DFT-PBE predicts that Ti4Si3Ge [No. 10] has a shortest center-to-vertex distance in the Si coordination polyhedron of 2.597 Å and a longest center-to-vertex distance in the Si coordination polyhedron of 3.046 Å.
PET-MAD-S 1.6 (machine-learned potential) predicts that LaLuV2O8 [No. 119] has an average volume per atom of 13.9 Å^3/atom.